DFT results

TlScSe2 in P-3m1, element: Tl; r2SCAN+rVV10, harmonic; single-axis r.m.s. atomic displacement √⟨u²⟩ of Tl at T = 298 K (r2SCAN with van der Waals correction) 0.164 Å